DFT results

When SrIr2Si2 [Fddd] is calculated with r²SCAN, the strontium 4d density of states at the Fermi energy per eV per strontium atom is 0.25, the iridium 5d density of states at the Fermi energy per eV per iridium atom is 0.21 and the silicon 3p density of states at the Fermi energy per eV per silicon atom is 0.18.

We ran r²SCAN on Sr2Zn5Al [Cmcm] and found that its strontium 4d density of states at the Fermi energy per eV per strontium atom is 0.88, its zinc 3d density of states at the Fermi energy per eV per zinc atom is 0.008 and its aluminum 3p density of states at the Fermi energy per eV per aluminum atom is 0.81.

We ran r²SCAN on RhPd5Zn6 [Cmmm] and found that its rhodium 4d density of states at the Fermi energy per eV per rhodium atom is 0.38, its palladium 4d density of states at the Fermi energy per eV per palladium atom is 0.16 and its zinc 3d density of states at the Fermi energy per eV per zinc atom is 0.007.

We ran r²SCAN on SrCa10Mg2 [Fmmm] and found that its strontium 4d density of states at the Fermi energy per eV per strontium atom is 0.77 and its calcium 3d density of states at the Fermi energy per eV per calcium atom is 0.89.

We ran r2SCAN+rVV10 on Zr2CBi2 [R-3m] and found that its zirconium 4d density of states at the Fermi energy per eV per zirconium atom is 0.45, its carbon 2p density of states at the Fermi energy per eV per carbon atom is 0.056, its bismuth 6s density of states at the Fermi energy per eV per bismuth atom is 0.018 and its bismuth 6p density of states at the Fermi energy per eV per bismuth atom is 0.28.

We ran r²SCAN on Ni13Pt2 [P-1] and found that its nickel 3d density of states at the Fermi energy per eV per nickel atom is 0.92 and its platinum 5d density of states at the Fermi energy per eV per platinum atom is 0.44.

When ordered Ba0.2Ca0.8Ag [P4/mmm] is calculated with r²SCAN, the barium 5d density of states at the Fermi energy per eV per barium atom is 1.21, the calcium 3d density of states at the Fermi energy per eV per calcium atom is 0.73 and the silver 4d density of states at the Fermi energy per eV per silver atom is 0.031.

When Sc2RuAg2 [I4/mmm] is calculated with r²SCAN, the scandium 3d density of states at the Fermi energy per eV per scandium atom is 0.55, the ruthenium 4d density of states at the Fermi energy per eV per ruthenium atom is 0.24 and the silver 4d density of states at the Fermi energy per eV per silver atom is 0.031.